When Ca_{Si} in 3C-SiC (net charge -1, 1 unpaired e⁻, 1E20 defects/cc, free-carrier scattering omitted) is calculated with PBEsol (partly with r²SCAN force constants) + T-matrix and Boltzmann transport (remark: the same calculation in r2SCAN missed its lab check on dopants that give free carriers; leaves out scattering by the defect's spin or reorientation; from a small supercell, whose images affect the defect strongly; sensitive to a small gap between the defect's levels), the mean phonon-defect scattering rate from the mass change alone (2 THz) is 0.014 ns⁻¹, the mean phonon-defect scattering rate from the mass change alone (3 THz) is 0.084 ns⁻¹, the mean phonon-defect scattering rate from the mass change alone (4 THz) is 0.32 ns⁻¹, the mean phonon-defect scattering rate from the mass change alone (6 THz) is 3.0 ns⁻¹, the mean phonon-defect scattering rate from the mass change alone (8 THz) is 19 ns⁻¹ and the mean phonon-defect scattering rate from the mass change alone (12 THz) is 16 ns⁻¹.
We ran r²SCAN + T-matrix and Boltzmann transport on As_{Mg} in rock-salt MgO (charge state +3, free-carrier scattering neglected, defect concentration 1 × 10²⁰ cm⁻³) (remark: this method missed its lab check on dopants that give free carriers) and found that its mean phonon-defect scattering rate from the mass change alone (2 THz) is 0.50 ns⁻¹, its mean phonon-defect scattering rate from the mass change alone (3 THz) is 4.0 ns⁻¹, its mean phonon-defect scattering rate from the mass change alone (4 THz) is 28 ns⁻¹, its mean phonon-defect scattering rate from the mass change alone (6 THz) is 160 ns⁻¹, its mean phonon-defect scattering rate from the mass change alone (8 THz) is 35 ns⁻¹ and its mean phonon-defect scattering rate from the mass change alone (12 THz) is 19 ns⁻¹.
When Mg_{Al} in wurtzite AlN (P6_3mc) (charge state -1, free-carrier scattering neglected, defect concentration 1 × 10²⁰ cm⁻³) is calculated with r²SCAN + T-matrix and Boltzmann transport (remark: this method missed its lab check on dopants that give free carriers), the mean phonon-defect scattering rate from the mass change alone (2 THz) is 0.0011 ns⁻¹, the mean phonon-defect scattering rate from the mass change alone (3 THz) is 0.0058 ns⁻¹, the mean phonon-defect scattering rate from the mass change alone (4 THz) is 0.019 ns⁻¹, the mean phonon-defect scattering rate from the mass change alone (6 THz) is 0.13 ns⁻¹, the mean phonon-defect scattering rate from the mass change alone (8 THz) is 0.94 ns⁻¹ and the mean phonon-defect scattering rate from the mass change alone (12 THz) is 1.8 ns⁻¹.
When Br incorporated on the As sublattice in zinc-blende AsGa (charge +2, no free-carrier scattering, 1e20 defects/cm³) is calculated with PBEsol (partly with r²SCAN force constants) + T-matrix and Boltzmann transport (remark: the same calculation in r2SCAN missed its lab check on dopants that give free carriers), the mean phonon-defect scattering rate from the mass change alone (0.5 THz) is 7e-05 ns⁻¹, the mean phonon-defect scattering rate from the mass change alone (1 THz) is 0.0014 ns⁻¹, the mean phonon-defect scattering rate from the mass change alone (1.5 THz) is 0.013 ns⁻¹, the mean phonon-defect scattering rate from the mass change alone (2 THz) is 0.091 ns⁻¹, the mean phonon-defect scattering rate from the mass change alone (3 THz) is 0.10 ns⁻¹ and the mean phonon-defect scattering rate from the mass change alone (4 THz) is 0.045 ns⁻¹.
We ran r²SCAN + T-matrix and Boltzmann transport on Ge on Be's site in wurtzite BeO (P63mc) (charge +2, no free-carrier scattering, 1e20 defects/cm³) (remark: this method missed its lab check on dopants that give free carriers) and found that its mean phonon-defect scattering rate from the mass change alone (3 THz) is 4.4 ns⁻¹, its mean phonon-defect scattering rate from the mass change alone (4 THz) is 27 ns⁻¹, its mean phonon-defect scattering rate from the mass change alone (6 THz) is 390 ns⁻¹, its mean phonon-defect scattering rate from the mass change alone (8 THz) is 94 ns⁻¹, its mean phonon-defect scattering rate from the mass change alone (12 THz) is 51 ns⁻¹ and its mean phonon-defect scattering rate from the mass change alone (16 THz) is 64 ns⁻¹.
When B_{N} in hexagonal GaN (1×10²⁰ cm⁻³ defects in the +4 charge state, B displaced on relaxation into an interstitial–vacancy-like pair, without phonon–carrier scattering) is calculated with r²SCAN + T-matrix and Boltzmann transport (remark: this method missed its lab check on dopants that give free carriers; rough, as a distortion around the defect is nearly unstable), the mean phonon-defect scattering rate from the mass change alone (1 THz) is 9.2e-05 ns⁻¹, the mean phonon-defect scattering rate from the mass change alone (1.5 THz) is 0.00045 ns⁻¹, the mean phonon-defect scattering rate from the mass change alone (2 THz) is 0.0014 ns⁻¹, the mean phonon-defect scattering rate from the mass change alone (3 THz) is 0.0069 ns⁻¹, the mean phonon-defect scattering rate from the mass change alone (4 THz) is 0.026 ns⁻¹ and the mean phonon-defect scattering rate from the mass change alone (6 THz) is 0.044 ns⁻¹.
When F_{O} in β-Ga2O3 (threefold-coordinated O site with two octahedral Ga neighbors, +1 charge state, free-carrier scattering neglected, defect concentration 1 × 10²⁰ cm⁻³) is calculated with r²SCAN + T-matrix and Boltzmann transport (remark: this method missed its lab check on dopants that give free carriers), the mean phonon-defect scattering rate from the mass change alone (1.5 THz) is 0.00069 ns⁻¹, the mean phonon-defect scattering rate from the mass change alone (2 THz) is 0.0024 ns⁻¹, the mean phonon-defect scattering rate from the mass change alone (3 THz) is 0.0089 ns⁻¹, the mean phonon-defect scattering rate from the mass change alone (4 THz) is 0.065 ns⁻¹ and the mean phonon-defect scattering rate from the mass change alone (6 THz) is 0.40 ns⁻¹.
When In_{Al} in α-Al2O3 (R-3c) (neutral point defects, number density 1·10²⁰ cm⁻³) is calculated with PBEsol (partly with r²SCAN force constants) + T-matrix and Boltzmann transport (remark: the same calculation in r2SCAN missed its lab check), the mean phonon-defect scattering rate from the mass change alone (2 THz) is 1.2 ns⁻¹, the mean phonon-defect scattering rate from the mass change alone (3 THz) is 11 ns⁻¹, the mean phonon-defect scattering rate from the mass change alone (4 THz) is 100 ns⁻¹, the mean phonon-defect scattering rate from the mass change alone (6 THz) is 130 ns⁻¹, the mean phonon-defect scattering rate from the mass change alone (8 THz) is 72 ns⁻¹ and the mean phonon-defect scattering rate from the mass change alone (12 THz) is 38 ns⁻¹.
We ran r²SCAN + T-matrix and Boltzmann transport on C on B's site in cubic BAs (F-43m) (charge +1, no free-carrier scattering, 1e20 defects/cm³) (remark: this method missed its lab check on dopants that give free carriers) and found that its mean phonon-defect scattering rate from the mass change alone (1.5 THz) is 5.7e-05 ns⁻¹, its mean phonon-defect scattering rate from the mass change alone (2 THz) is 0.00019 ns⁻¹, its mean phonon-defect scattering rate from the mass change alone (3 THz) is 0.0011 ns⁻¹, its mean phonon-defect scattering rate from the mass change alone (4 THz) is 0.0049 ns⁻¹, its mean phonon-defect scattering rate from the mass change alone (6 THz) is 0.015 ns⁻¹ and its mean phonon-defect scattering rate from the mass change alone (8 THz) is 0.0032 ns⁻¹.
We ran PBEsol (partly with r²SCAN force constants) + T-matrix and Boltzmann transport on Ru_{Ge} in diamond-cubic Ge (neutral point defects, number density 1·10²⁰ cm⁻³) (remark: the same calculation in r2SCAN missed its lab check; from a small supercell, whose images affect the defect strongly; the host's gap nearly or wholly closes in this functional; sensitive to a small gap between the defect's levels) and found that its mean phonon-defect scattering rate from the mass change alone (0.5 THz) is 0.0022 ns⁻¹, its mean phonon-defect scattering rate from the mass change alone (1 THz) is 0.045 ns⁻¹, its mean phonon-defect scattering rate from the mass change alone (1.5 THz) is 0.51 ns⁻¹, its mean phonon-defect scattering rate from the mass change alone (2 THz) is 4.2 ns⁻¹, its mean phonon-defect scattering rate from the mass change alone (3 THz) is 3.6 ns⁻¹ and its mean phonon-defect scattering rate from the mass change alone (4 THz) is 1.2 ns⁻¹.
When Ni_{Si} in zinc-blende Ge0.5Si0.5 (ordered structure, neutral charge state, defect concentration 1×10²⁰ cm⁻³) is calculated with PBEsol (partly with r²SCAN force constants) + T-matrix and Boltzmann transport (remark: the same calculation in r2SCAN missed its lab check; rough, as its electronic state depends on the k-points; the real, disordered material conducts heat much less well; the force constants are rough; sensitive to a small gap between the defect's levels), the mean phonon-defect scattering rate from the mass change alone (0.5 THz) is 0.0022 ns⁻¹, the mean phonon-defect scattering rate from the mass change alone (1 THz) is 0.039 ns⁻¹, the mean phonon-defect scattering rate from the mass change alone (1.5 THz) is 0.27 ns⁻¹, the mean phonon-defect scattering rate from the mass change alone (2 THz) is 1.9 ns⁻¹, the mean phonon-defect scattering rate from the mass change alone (3 THz) is 10 ns⁻¹ and the mean phonon-defect scattering rate from the mass change alone (4 THz) is 6.0 ns⁻¹.
We ran r²SCAN + T-matrix and Boltzmann transport on Au on In's site in ZnInGaO4 (R3m) (ordered model, charge +2, no free-carrier scattering, 1e20 defects/cm³) (remark: this method missed its lab check on dopants that give free carriers; the change in the bonds probably reaches beyond the atoms calculated; the real, disordered material conducts heat much less well) and found that its mean phonon-defect scattering rate from the mass change alone (0.5 THz) is 0.0081 ns⁻¹, its mean phonon-defect scattering rate from the mass change alone (1 THz) is 0.14 ns⁻¹, its mean phonon-defect scattering rate from the mass change alone (1.5 THz) is 1.0 ns⁻¹, its mean phonon-defect scattering rate from the mass change alone (2 THz) is 12 ns⁻¹, its mean phonon-defect scattering rate from the mass change alone (3 THz) is 19 ns⁻¹ and its mean phonon-defect scattering rate from the mass change alone (4 THz) is 32 ns⁻¹.